Calculated properties

When ordered Mn8Sn0.5Ge0.5 (space group C2/m, #12) (+3.6% uniaxial strain along [010]) is calculated with r2SCAN, the strain-induced change in total energy is 9.717 meV atom⁻¹ and the uniaxial stress (tension positive) is 7.449 GPa.

We ran SevenNet-l3i5 (machine-learned potential) on SnB2VO6 (space group R-3, #148) (-0.8% uniaxial strain along [0001]) and found that its strain-induced change in total energy is 0.157 meV atom⁻¹ and its uniaxial stress (tension positive) is -0.567 GPa.